Q: What does HSE give for Al_Ga with added F near the a-Al2O3/a-InGaZnO4 interface (2.2 Å into the a-InGaZnO4 from interface 1) (remark: one site in one model; a metastable level; this method missed its lab check)?
A: The (+1/0) charge transition level above the a-InGaZnO4 VBM is 1.45 eV.

Q: What does r²SCAN give for O-deficient site (V_O) with added N close to the a-SiO2/a-InGaZnO4 interface (6.4 Å into the a-InGaZnO4 from interface 1) (remark: one site in one model; a metastable level in HSE06; the glass itself may hold the carrier; includes a wider rearrangement of the stack; an unsure charge correction; the same calculation in HSE06 missed its lab check)?
A: The (+3/+2) charge transition level above the a-InGaZnO4 VBM is 1.06 eV.